Computed values

When the (100) surface of LaAsO4 (I41/amd) is calculated with band alignment (HSE06, as a correction to r²SCAN), the HSE06 conduction band offset relative to GaN is 0.71 eV, the valence-band discontinuity ΔE_v seen by holes from GaN (HSE06 hybrid functional) is 2.25 eV and the limiting energy barrier from GaN at the lowest-energy facet with the HSE06 hybrid functional is 0.71 eV.